formula; space group; case; method; result
RuRb2ONI5; No. 62; -; r²SCAN+rVV10; "elastic shear modulus 7 GPa; elastic modulus 18 GPa"
bismuth platinum selenide BiPtSe; No. 198; (110) surface; RPBE; electron work function 4.7 eV
calcium cadmium zinc selenide CaCd15Zn16Se32; No. 119; -; HSEsol; ΔHf -0.8 eV/atom
yttrium hafnium nitride Y4HfN5; No. 12; (31-2) surface; DFT-r2SCAN; electron work function 1.8 eV